* aqueous conversion of [Hf(C2H5NO2)(OH)4(H2O)] (distorted octahedral, singlet, ligand bound by 1 carboxyl O, protonated at amine N) to [Hf(C2H4NO2)(OH)3(H2O)2] (pentagonal bipyramidal, singlet, ligand bound by 1 amine N and 1 carboxyl O), balanced by liquid water; ligand, in any protonation state: glycinate: ωB97M-V/SMD//B3LYP-D4 with no outer waters (remark: not checked against measurements) standard Gibbs energy change at 25 °C 1.4 kJ/mol
* zinc-blende boron arsenide, substitutional H impurity at the As site, charge state -1, 1 unpaired electron, off-center H, free-carrier scattering neglected, defect concentration 1×10²⁰ cm⁻³: HSE06 (partly with r2SCAN force constants) + T-matrix and Boltzmann transport (remark: the same calculation in r2SCAN missed its lab check on dopants that give free carriers; leaves out scattering by the defect's spin or reorientation) lattice thermal conductivity at 200 K 146 W/(m K), lattice thermal conductivity at 400 K 90.7 W/(m K), lattice thermal conductivity at 600 K 73.1 W/(m K)
* wurtzite GaN with Lu on 8.33% of the cation sites, (0001) film at +3% biaxial strain, one quasi-random Ga44Lu4N48 cell: r2SCAN+rVV10 (remark: not checked against measurements) electromechanical coupling kt² 7.3 %
* 2H-MoTe₂ (monolayer, free-standing), defect: NH_Te: dielectric-dependent range-separated hybrid r2SCAN (remark: a charge is only barely stable) most stable charge with Fermi level in mid gap 0.00 e, highest stable charge 0.00 e, lowest stable charge -1 e
* F on O's site in amorphous In-Ga-Zn oxide (In:Ga:Zn = 1:3:6), at an O site originally bonded to Ga at 1.83 Å, Zn at 2.04 Å, In at 2.13 Å: r2SCAN meta-GGA (remark: a learned potential made the glass; not checked against measurements; one site in one model) reaction energy of filling the O vacancy (negative if favourable) (from ½F2, charge 0 when empty and +1 when filled, Fermi level at the conduction band minimum) -4.77 eV, reaction energy of filling the O vacancy (negative if favourable) (from ½F2, charge +2 when empty and +1 when filled, Fermi level at the conduction band minimum) -4.39 eV
* EtCp adsorbed on Ni(111): rev-vdW-DF2 (remark: this method missed its lab check) formation energy (against CH4(g) and H2(g)) 5.21 eV
* 3C-silicon carbide [F-43m, no. 216], substitutional P impurity at the C site, at the chemical-potential limit giving the lowest formation energy, Δμ(P) = -0.11 eV, Δμ(C) = -0.34 eV (elemental references): r2SCAN with HSE06 band edges + a hydrogenic model with r2SCAN's band mass (remark: not converged with the cell's size; not checked against measurements) formation energy with Fermi level at valence band top (charge 0) 2.09 eV
* polar orthorhombic (Pca21) ZrO2 with Gd on 6.25% of the cation sites and Ta on 6.25% of the cation sites, stress-free, one quasi-random Zr28Gd2Ta2O64 cell, lowest unconstrained path found for polarization reversal in 32 formula units: r2SCAN+rVV10 (remark: 4f levels left out) volume per cation site (at the transition state) 34.23 Å³, calculated band gap (at the transition state) 4.30 eV
* gaseous RuI2(CO)3, name: tricarbonyldiiodoruthenium: B2GP-PLYP-D3(BJ)//ωB97X-D3(BJ) (remark: not checked against measurements) adiabatic ionization energy (the cation is rearranged) 8.21 eV, adiabatic electron affinity 3.02 eV
* Ga-Zn-O in the amorphous phase (Ga:Zn at. ratio 1:5), O atom (bonded to 1 Ga and 2 Zn; 3.36 Å from the defect) at an O vacancy holding one H (charge -1; as H on metal; the missing O was bonded to 4 Zn; nearest metals Zn at 1.4 Å, Zn at 1.6 Å, Zn at 1.8 Å, Zn at 2.2 Å and Zn at 3.6 Å): r2SCAN meta-GGA (remark: not checked against measurements; a learned potential made the glass; metals trap two of the electrons, and in HSE06 such forms are almost never as stable as charge +1; without the cell's charged background, about 0.2 eV higher per unit of positive charge; with the core hole its sign may differ) initial-state O 1s binding-energy shift (relative to its element's mean in the defect-free film) -0.31 eV, initial-state O 1s binding-energy shift (relative to the same atom without the defect) -0.15 eV
* short-circuited CoAl(001)/Al₀.₆₇Sc₀.₃₃N(0001)/CoAl(001) capacitor with a wurtzite film and Co-terminated electrodes, CoAl of CsCl structure type constrained to the film's in-plane cell, ordered alloy 8 cationic layers thick with minority cations along zigzag chains, one domain, sharp interfaces: PBEsol on r2SCAN+rVV10 geometries (remark: not checked against measurements; sensitive to spin) out-of-plane electric field in the film (negative if it opposes the polarization) -6.0 MV/cm
* amorphous mixed oxide of indium, gallium and zinc in the atomic proportions 1:1:2, O atom (bonded to 1 In and 3 Zn; 3.35 Å from the defect) at an O vacancy holding two H (charge 0; as two H on metals; the missing O was bonded to 1 In, 1 Ga and 2 Zn; nearest metals In at 1.9 Å, Zn at 2.4 Å, Zn at 2.4 Å, Ga at 2.7 Å and Zn at 3.4 Å): HSE06 on r2SCAN geometries (remark: such values missed their lab check; a learned potential made the glass; includes a lasting rearrangement of the glass) quadrupole coupling C_Q of ¹⁷O -3.54 MHz
* SiCl₄ on the bare (001) surface of TiSi₂ in the C54 structure, non-dissociative adsorption, θ = 0.64 nm⁻²: r2SCAN+rVV10 (remark: the thin slab distorts; the surface is metastable, as it has a lower form; at best metastable, as a reacted form is lower in r2SCAN+rVV10) shortest bond from adsorbate Cl to surface Ti 2.81 Å, largest change in Si-Cl bond length on adsorption 0.036 Å
* N on O's site in amorphous In-Ga-Zn oxide (In:Ga:Zn = 2:2:1), at an O site originally bonded to In at 2.05 Å, In at 2.07 Å, In at 2.14 Å, Fermi level at the conduction band minimum, against ½N2 and ½O2: r2SCAN meta-GGA (remark: a learned potential made the glass; not checked against measurements, and a related check on crystals missed; one site in one model) formation energy (charge +1) 5.22 eV, formation energy (charge -1) 4.09 eV
* the aqueous cleavage of the Ti-N bond of Ti(OH)3-NHTi(OH)3 (a cluster model of the oxidised surface of a nitride of Ti) by Cl⁻, 3 further explicit waters, etchant at 1 mol/L, a path on which the metal first binds the new group: ωB97M-V/SMD//B3LYP-D4 (remark: this method missed its lab check; a lower path may exist; the metal has fewer neighbors than in many solids, so may react far more easily than its film; the metal may hold too few waters; ωB97M-V's barriers on metals are below measured ones; forms with a further bridge, which can be much lower, were left out) Gibbs energy barrier at 25 °C (largest rise from the reactants or any minimum reached first) 116.0 kJ/mol, log10 of the Eyring rate per bond in s⁻¹ (25 °C, 1 mol/L of etchant) -7.5
* zinc-blende GaAs [F-43m], As on Ga's site, charge +1, spin 1/2, about Td symmetry, nucleus: Ga with 4 As at 2.44 to 2.47 Å, 2.47 Å from the atom with the most spin, mean of 12 alike: PBEsol on HSE06 geometries (remark: the isotropic part lacks core polarization) isotropic ⁶⁹Ga hyperfine coupling a -5.50 MHz, axial ⁶⁹Ga hyperfine coupling b (A∥ = a + 2b) 0.70 MHz